Simulation summary

NaLi5CdCl8 (space group Immm)
functional: PBE
Hill shear modulus: 14.21 GPa
aggregate Young's modulus Y (VRH): 36.12 GPa
maximum zone-centre phonon frequency ω_max of the modelled cell: 346.2 cm⁻¹
excess enthalpy over a mechanical mixture of Fm-3m Na6CdCl8 and Fm-3m Li6CdCl8: 8.366 meV per atom
ν_VRH: 0.271
speed of sound (longitudinal, polycrystalline): 4.234 km s⁻¹

monoclinic Sc2In2AlGaN6 (space group Cm)
functional: PBEsol
average distance between Al and its 4 nearest neighbours: 1.923 Å
average distance between Ga and its 4 nearest neighbours: 1.979 Å